Compound, Space group, System, Method, Calculated energy band gap [eV]
In2GaTe2Se, I4mm, "(100) surface, 6.3 Å film", DFT-r2SCAN, 0.00